Crystal & Space group & Functional & Result \\
\hline
Co1 Ir1 Pt1 Ti1 & Pmmm & DFT (r2SCAN) & elastic constant (C11) 381 GPa; elastic constant (C12) 184 GPa; elastic constant (C13) 181 GPa; elastic constant (C22) 335 GPa; elastic constant (C23) 181 GPa; elastic constant (C33) 371 GPa \\
As2 Cs3 Er1 O8 & P-3m1 & DFT (r2SCAN) & electrons per atom (filled shells, As 4p) 1.2; band centre from the valence band top (filled shells, As 4p) -4.15 eV; electrons per atom (filled shells, O 2p) 5.0; band centre from the valence band top (filled shells, O 2p) -1.74 eV \\
Mg3 Mn2 O8 & Cmce & hybrid DFT (HSE06) & computed least direct gap 2.75 eV \\
Ag1 Au2 Cu1 Mg2 Sc2 & P-4m2 & DFT (r2SCAN) & electrons per atom (filled shells, Au 5d) 9.7; band centre from the Fermi level (filled shells, Au 5d) -5.19 eV \\
BaRh2Zn5 & Immm & DFT (r2SCAN) & electrons per atom (filled shells, Ba 5p) 6.0; band centre from the Fermi level (filled shells, Ba 5p) -13.67 eV; electrons per atom (filled shells, Rh 4d) 9.0; band centre from the Fermi level (filled shells, Rh 4d) -2.28 eV; electrons per atom (filled shells, Zn 3d) 10; band centre from the Fermi level (filled shells, Zn 3d) -7.19 eV \\
Mg1 N2 Ti1 & Pnma & r2SCAN shifted to the HSE06 gap & refractive index at 589 nm (along a) 2.79; refractive index at 589 nm (along b) 3.04; refractive index at 589 nm (along c) 2.92 \\
Cs1 F8 Hg2 Na1 & P-1 & DFT (r2SCAN) & nearest neighbours (Hg–F) 2.04 Å; nearest neighbours (Na–F) 2.39 Å; nearest neighbours (Cs–F) 2.90 Å \\
Co1 Sc4 Se1 & Pnma & DFT (r2SCAN) & net moment 0.00 μB/atom \\